DFT results

* Co2RuFeZr2Sc2 in I4mm, (001) biaxial strain, ε = -1.2%: PET-OMat-S (machine-learned potential) (remark: without LO-TO splitting) maximum zone-center phonon frequency (no LO-TO splitting) 297 cm^-1